Crystal & Space group & System & Functional & Remark & Result \\
\hline
F-covered amorphous Al$_{2}$O$_{3}$ (7.2 F atoms/nm²) & - & ligand transfer F* + HCl → Cl* + HF, which hands Cl to a top Al atom (originally bonded to 2 O and 2 F), 1.11 nm² cell & transition-state theory on rev-vdW-DF2//r²SCAN+rVV10 & r2SCAN+rVV10 missed its lab check on barriers; a lower path may exist; one patch of a glass that a learned potential made; the barrier may be largely the molecule's release from another site; the products lie above the transition state; the surface is metastable, as it has a lower form & log10 of the rate per empty site in s⁻¹ for gas-phase reactant at 1 Torr crossing the barrier at 150 °C 0.4; log10 of the rate per empty site in s⁻¹ for gas-phase reactant at 1 Torr crossing the barrier at 250 °C 0.8; log10 of the rate per empty site in s⁻¹ for gas-phase reactant at 1 Torr crossing the barrier at 350 °C 1.1; log10 of the first-order rate constant in s⁻¹ for reaction of the adsorbed reactant at 150 °C 4.6; log10 of the first-order rate constant in s⁻¹ for reaction of the adsorbed reactant at 250 °C 6.0; log10 of the first-order rate constant in s⁻¹ for reaction of the adsorbed reactant at 350 °C 7.0 \\
[CrCl$_{3}$(H$_{2}$O)$_{3}$] in aqueous solution & - & octahedral, quartet & ωB97M-V/SMD//B3LYP-D4 with no outer waters & - & HOMO level -9.750 eV; lowest unoccupied MO energy (orbital may be spatially diffuse) -0.406 eV; gas-to-solution transfer energy (continuum solvent model) -135.2 kJ mol⁻¹; μ 9.68 D \\
a-InGaZnO$_{4}$ (cooling rate 3 K/ps) & - & Zn atom (bonded to 5 O; 3.83 Å from the defect) at an O vacancy (charge 0; the missing O was bonded to 1 In, 1 Ga and 2 Zn; nearest metals In at 1.5 Å, Ga at 1.8 Å, Zn at 2.2 Å, Zn at 2.7 Å and Ga at 3.5 Å) & r2SCAN & not checked against measurements; a learned potential made the glass; includes a lasting rearrangement of the glass; with the core hole its sign may differ & initial-state contribution to the Zn 1s binding energy shift from the average over Zn atoms in the defect-free film 0.07 eV; defect-induced initial-state shift in the Zn 1s binding energy of the same atom 0.08 eV \\
gas-phase dissociative ionization e⁻ + TiF4(SMe2) → TiF4⁺ + Me2S + 2 e⁻ & - & - & r²SCAN-D4//ωB97X-D3(BJ) & not checked against measurements & reaction threshold energy from thermochemistry at 0 K 14.89 eV \\
clean (100) surface of silicon with p(2×2) ordering of buckled dimers & - & surface Si atom (bonded to 3 Si, and to Si of the adsorbate; 0.3 Å below the adsorbate-free surface's top heavy atom) beside reacted SiH3(NEt2) (split into SiH3 (on Si) and C4H10N (on Si)), coverage 0.85 per nm² & r²SCAN ΔSCF on r²SCAN+rVV10 geometries & its lab check passed, but had no case like this; other products may be lower & BE(Si 2p3/2) relative to E$_{vac}$ of the surface prior to adsorption (single-line experimental calibration) 104.06 eV; E$_{B}$(Si 2p3/2) − E$_{B}$(substrate Si 2p3/2) -0.19 eV; ΔBE_initial(Si 2p3/2) vs. substrate peak -0.30 eV; relaxation contribution to the Si 2p3/2 chemical shift with respect to the substrate peak 0.11 eV \\
(100)-oriented β-ZrF$_{4}$ surface & - & reaction Zr* + 4 F* + 4 Zn(C2H5)2(g) → Zr vacancy + Zr(C2H5)4(g) + 4 ZnF(C2H5)(g) at a top Zr atom (originally bonded to 6 F), 1.54 nm² cell & ωB97M-V//r²SCAN+rVV10 & r2SCAN+rVV10 missed its lab check on which materials etch & overall reaction energy per atom removed 8.63 eV \\
cubic BAs & F-43m & Zn on B's site, charge -1, no free-carrier scattering, 1e20 defects/cm³ & r²SCAN + T-matrix and Boltzmann transport & this method missed its lab check on dopants that give free carriers & mode-averaged phonon scattering rate at 1.5 THz due solely to defect-induced mass disorder 0.13 ns⁻¹; mode-averaged phonon scattering rate at 2 THz due solely to defect-induced mass disorder 0.49 ns⁻¹; mode-averaged phonon scattering rate at 3 THz due solely to defect-induced mass disorder 4.0 ns⁻¹; mode-averaged phonon scattering rate at 4 THz due solely to defect-induced mass disorder 30 ns⁻¹; mode-averaged phonon scattering rate at 6 THz due solely to defect-induced mass disorder 21 ns⁻¹; mode-averaged phonon scattering rate at 8 THz due solely to defect-induced mass disorder 12 ns⁻¹ \\
hydroxylated (101) face of α-cristobalite SiO$_{2}$ with 4.9 OH nm⁻² present as single silanols & - & band of the bend of OH bonded to Si (one mode per cell) at the reacting site after the step O-H* + RuCp2 → O-Ru(C5H5)* + CpH, 1.6 nm² cell & rev-vdW-DF2 & not checked against measurements; the product may have lower forms & I$_{IR}$ per cell (E ⊥ surface) 28 km/mol \\
bare Ru(0001) slab & - & tricarbonyl(2,3-dimethylbutadiene)ruthenium adsorbed on a full inhibitor layer of 3-hexyne (bound by hexyne → C6H9* + ½ H2; 3.2 per nm²), less one molecule per cell,, 1.57 nm² cell & optB88-vdW//r²SCAN+rVV10 & not checked against measurements; the adsorbed precursor has a lower state, perhaps behind a barrier & molecular adsorption energy (negative if bound) -0.67 eV \\
amorphous In-Ga-Zn oxide (In:Ga:Zn = 5:1:3) & - & In atom (bonded to 6 O; 3.37 Å from the defect) at interstitial H (charge +1; as a hydroxyl; nearest metals In at 2.3 Å, In at 2.5 Å, In at 2.6 Å, Ga at 2.6 Å and In at 3.2 Å) & r2SCAN & such values missed their lab check, which had only other elements; a learned potential made the glass & C_Q (e²qQ/h) of ¹¹⁵In 163 MHz; quadrupolar asymmetry 0.40 \\
an extra Sc atom in amorphous InGaZnO4 & - & charge +3, mean over cells' lowest sites & r2SCAN & this method missed its lab check; a learned potential made the glass & distance from Sc to its nearest neighbor 2.02 Å \\
Mg at the Σ11 (113)[1-10] symmetric tilt grain boundary in fcc Al & - & one solute atom per 0.93 nm² & PBEsol & only its sign in r2SCAN was checked against measurements & change in ideal work of separation per segregant atom, Rice-Wang thermodynamic model, segregant at its most favourable site on either fracture surface (negative if embrittling) -0.24 eV \\
gaseous SiPh(OMe)3⁺ & - & doublet, cation of: trimethoxy(phenyl)silane & ωB97X-D3(BJ) & - & distance between the central Si atom and a coordinating C atom 1.897 Å; distance between the central Si atom and a coordinating O atom 1.608 Å; smallest C–Si–O bond angle 103 degrees; largest ∠C–Si–O 108 degrees; θ$_{min}$(O–Si–O) 110 degrees; maximum bond angle θ(O-Si-O) 117 degrees \\
C dangling bond back-bonded to three Si atoms near the interface of SiO$_{2}$ on the polar faces of 4H-SiC (model 3) & - & 0.9 Å into the 4H-SiC from interface 2, the C face, (000-1), of 4H-SiC against SiO2 & HISS & one site in one model; the same calculation in HSE06 failed its lab check & E(0/-1) − E$_{V}$ in terms of the 4H-SiC valence band edge 2.16 eV \\
polar orthorhombic (Pca2_1) HfO$_{2}$, Al on 12.5% of cation sites, Ti on 6.25% of cation sites, compensating O vacancies on 3.12% of O sites & - & stress-free, one quasi-random Hf26Al4Ti2O62 cell, single domain, axis 1 the long one and 3 along the polarization as counted from fluorite & r²SCAN+rVV10 & not checked against measurements; the polar phase is strongly distorted & second-order elastic constant C44 70 GPa; second-order elastic constant C55 37 GPa; second-order elastic constant C66 86 GPa \\
gas-phase dissociative electron attachment e⁻ + Rh(allyl)(CO)2 → Rh(CO)2⁻ + allyl & - & - & PBE0-D3(BJ)//ωB97X-D3(BJ) & not checked against measurements & reaction threshold energy from thermochemistry at 0 K 1.16 eV \\
reaction Ni(CO)4(g) + SiH3CH3(g) → NiSi(s) + 4 CO(g) + H2(g) + CH4(g) & - & - & r²SCAN+rVV10//rev-vdW-DF2 & this method missed its lab check, putting depositions too far uphill & reaction energy without zero-point or thermal corrections 1.56 eV; reaction free energy ΔG(T = 200 °C, p$_{i}$ = 1 bar for each gas) -1.02 eV; reaction free energy ΔG(T = 300 °C, p$_{i}$ = 1 bar for each gas) -1.51 eV; reaction free energy ΔG(T = 400 °C, p$_{i}$ = 1 bar for each gas) -2.01 eV \\
a-GaZnO (Ga:Zn = 5:1) & - & O atom (neighbours Ga at 1.84 Å (which has 3 O), Ga at 1.87 Å (4 O), Ga at 1.94 Å (5 O); 2.93 Å from the defect) at an O vacancy holding one H (charge 0; as H on metal; the missing O was bonded to 2 Ga and 1 Zn; nearest metals Ga at 1.7 Å, Ga at 1.8 Å, Zn at 2.4 Å, Ga at 2.9 Å and Ga at 3.1 Å) & HSE06 on r²SCAN geometries & not checked against measurements; a learned potential made the glass; this form is never the stable one in HSE06 & isotropic component of the ¹⁷O hyperfine tensor -38.7 MHz; ¹⁷O hyperfine principal value (smallest in magnitude) -27.4 MHz; intermediate-magnitude ¹⁷O A-tensor principal component -27.8 MHz; ¹⁷O HFC tensor principal value of greatest magnitude -61.1 MHz \\
a-InGaO (In:Ga = 3:1) & - & O atom (bonded to 3 In and 1 Ga at 1.91 to 2.29 Å), defect-free, quenched sample 2 & r²SCAN with semicore states & such values missed their lab check; a learned potential made the glass & C_Q(¹⁷O) -2.44 MHz \\
dissociative electron ionisation of an isolated SnH$_{3}$I molecule giving neutral SnH$_{2}$I, H⁺ and 2 outgoing electrons & - & - & PBE0-D3(BJ)//ωB97X-D3(BJ) & not checked against measurements & reaction threshold energy from thermochemistry at 0 K 16.60 eV \\
gas-phase dissociation Sb(SiMe3)2⁻ → Sb(SiMe3) + SiMe3⁻ & - & - & ωB97M-V//ωB97X-D3(BJ) & not checked against measurements & fragmentation energy at 0 K 3.40 eV \\
Cl-covered Si(001)-2×1 & - & reaction GeH2(g) + Cl* → GeH2Cl* (insertion in a surface bond) at a surface Ge atom next to Si, 2.36 nm² cell & RPBE//r²SCAN+rVV10 & not checked against measurements & E$_{ads}$ of the unreacted molecule (negative = bound) 0.17 eV; E$_{rxn}$ (product vs. separated reactants) -1.23 eV \\
an extra Cu atom in amorphous Sc2O3 & - & charge -1, mean over cells' lowest sites & r2SCAN & a learned potential made the glass & Cu Bader charge -0.38 e; total spin moment of the cell 0 μ_B \\
complex formation step [ScF$_{5}$(H$_{2}$O)]²⁻ + F⁻ ⇄ [ScF$_{6}$]³⁻ + H$_{2}$O in aqueous medium & - & - & r²SCAN-D4/SMD//B3LYP-D4 with no outer waters & the same calculation in ωB97M-V/SMD missed its lab check; the method's mean absolute error on like measurements is 8.8 log units & binding constant expressed as log10 K at 25 °C 7.9 \\